Simulation summary

| formula | space group | theory | volumetric mass density [g/cm3] | average nearest-neighbour interatomic distance [Å] | cell parameter a [Å] | cell length c [Å] | average Ti-site bond length (5 nearest neighbors) [Å] |
|---|---|---|---|---|---|---|---|
| titanium silver germanide TiAgGe | I4/mmm | GGA-PBEsol | 7.742 | 2.575 | 3.751 | 13.92 | 2.653 |